Calculated properties

| Formula | Symmetry | Theory | Formation enthalpy [eV atom⁻¹] |
|---|---|---|---|
| cubic MgSnZn | F-43m | r2SCAN meta-GGA | -0.12 |